Simulation summary

F2 adsorbed on silicon (100)-(2×1) terminated with one Cl per dimer atom, coverage 0.85 per nm², intact by r2SCAN+rVV10 (remark: at best metastable, as a reacted form is lower in r2SCAN+rVV10) -> minimum non-bonding separation of adsorbate F from surface Cl 2.76 Å, largest change in F–F bond distance upon adsorption 0.017 Å